Calculated properties

clean bixbyite In2O3(111) surface, surface In atom (bonded to 5 O, and to O of the adsorbate; 0.9 Å below the adsorbate-free surface's top heavy atom) beside intact adsorbed EtOH, coverage 0.56 per nm²
functional: r2SCAN ΔSCF on r2SCAN+rVV10 geometries
remark: its calibration, in a metal, may not carry over
core-level In 3d5/2 binding energy (from the vacuum level of the adsorbate-free surface, calibrated to one measured line): 449.29 eV